According to DFT-PBEsol, interstitial F at the (101) twin boundary in C54 TiSi2 (one solute atom per 0.80 nm², Miller indices for the setting with short a, intermediate b and long c) (remark: not checked against measurements) has a Rice-Wang strengthening energy per solute atom (positive = strengthening, negative = embrittling), solute left at its as-cleaved site of -4.05 eV.
At the DFT-r2SCAN level, diffusion of the interstitial C along the Σ5 (310)[001] symmetric tilt grain boundary in CsCl-type RhAl (remark: not checked against measurements) shows a defect formation energy at the boundary minus that of the same defect in bulk RhAl of -2.96 eV.
At the DFT-r2SCAN level, an H on metal at an O vacancy holding two H (charge 0) in low-density non-crystalline InGaZnO4 (mass density 4.75 g/cm³) (remark: such values missed their lab check, which had only other elements; a learned potential made the glass) shows an average absolute value of C_Q(²H) across 16 sites of 0.062 MHz, a ²H quadrupole coupling e²qQ/h (C_Q), smallest magnitude among 16 sites of 0.030 MHz, a max abs(C_Q) for ²H over 16 sites of 0.095 MHz, a 1σ width of the distribution of ²H quadrupolar coupling (C_Q) magnitudes over 16 sites of 0.019 MHz, a size of the quadrupole coupling C_Q of ²H (mean over the 3 sites where it's bonded to 1 Ga and 1 Zn) of 0.076 MHz and a size of the quadrupole coupling C_Q of ²H (mean over the 3 sites where it's bonded to 1 In and 1 Zn) of 0.055 MHz.
At the ωB97M-V//ωB97X-D3(BJ) level, gaseous MoCp(NO) (name: (cyclopentadienyl)(nitrosyl)molybdenum) (remark: a ground state's spin is unsure; spin-contaminated) shows an energy change of the cation on relaxation from the neutral geometry of -0.23 eV and an energy change of the anion on relaxation from the neutral geometry of -0.23 eV.